According to r²SCAN+rVV10 with HSE06 band edges, a monoclinic TiS<sub>3</sub>(001)/rhombohedral Al<sub>2</sub>O<sub>3</sub>(11-23) heterostructure, coincidence cell 3 has a VBO (film relative to the substrate) of 0.970 eV and a CBO (film relative to the substrate) of -6.14 eV. At the r2SCAN level, Ba<sub>4</sub>Te<sub>2</sub>I<sub>3</sub> (space group Immm) shows a mean atomic volume of 48 Å³/atom. According to r²SCAN+rVV10, an orthorhombic NiB(111)/cubic AlP(110) junction (remark: this method failed a lab check: work of separation) has a work of separation per unit area of 1.60 J/m². At the r²SCAN+rVV10 level, a hexagonal VB<sub>2</sub>(10-11)/hexagonal Ti<sub>2</sub>AlN(0001) junction shows a work of separation per unit area of 5.00 J/m², a shortest nearest-neighbour distance across the interface of 2.20 Å and a work function of the film minus that of the substrate of -0.150 eV. At the r²SCAN+rVV10 level, Fddd RuAl2(001) on Immm LiC(112), fit 2 shows a work of separation per unit area of 1.66 J/m², a shortest nearest-neighbour distance across the interface of 1.98 Å and an interface dipole potential step ΔV of 1.15 eV. According to r²SCAN+rVV10 with HSE06 band edges, Re(0001)/Sc<sub>2</sub>O<sub>3</sub>(110) has a Φ<sub>Bn</sub> of 2.21 eV. According to r²SCAN+rVV10 with HSE06 band edges, I4/mmm Ca4As2O(001) on P3221 SiO2(01-11) has a VBO (film relative to the substrate) of 4.98 eV and a CBO (film relative to the substrate) of -1.03 eV. According to r²SCAN+rVV10 with HSE06 band edges, a rhombohedral In<sub>6</sub>WO<sub>12</sub>(12-3-1)/rhombohedral CaCO<sub>3</sub>(21-34) heterostructure has a VBO (film relative to the substrate) of 0.0434 eV and a CBO (film relative to the substrate) of -3.37 eV. According to r²SCAN+rVV10 with HSE06 band edges, a rhombohedral RbLaO<sub>2</sub>(10-14)/cubic Ge(110) heterostructure has a VBO (film relative to the substrate) of -2.06 eV and a CBO (film relative to the substrate) of 2.02 eV. At the a dielectric-dependent hybrid+SOC level, KNbO3/AgTaO3 on AgTaO3(001) shows a VBO (first layer relative to the second layer) of -0.496 eV, a computed E<sub>g</sub>(first layer) of 2.96 eV and a computed E<sub>g</sub>(second layer) of 3.32 eV. According to r²SCAN+rVV10, F-43m ZnS(110) on P-3m1 Mg3Nb6O11(11-20) has a work of separation per unit area of 1.00 J/m², a shortest nearest-neighbour distance across the interface of 1.97 Å and an interface dipole potential step ΔV of 1.60 eV. According to HSE06+SOC, Ge0.875Sn0.125/Si on Ge(001) has a CBO (second layer relative to the first layer) of -0.691 eV, a VBO (first layer relative to the second layer) of 0.777 eV and a computed E<sub>g</sub>(second layer) of 0.469 eV.